low-density a-InGaZnO<sub>4</sub> model with ρ = 4.75 g·cm⁻³, O atom (bonded to 2 In and 2 Zn; 2.46 Å from the defect) at an O vacancy holding two H (charge 0; as two H on metals; the missing O was bonded to 1 In and 3 Zn; nearest metals Zn at 1.9 Å, In at 2.0 Å, Zn at 2.1 Å, Zn at 2.9 Å and Zn at 3.1 Å); r2SCAN (remark: not checked against measurements; a learned potential made the glass; with the core hole its sign may differ); initial-state O 1s binding-energy shift (relative to its element's mean in the defect-free film): 0.02 eV; initial-state O 1s binding-energy shift (relative to the same atom without the defect): 0.23 eV